Formula & Space group & Theory & Mean atomic volume [A^3/atom] \\
\hline
ZrTiAu$_{8}$ & P4/m & r2SCAN+rVV10 & 17 \\
Hg$_{8}$SeTe$_{7}$ & P3m1 & Stillinger-Weber (force field) & 33 \\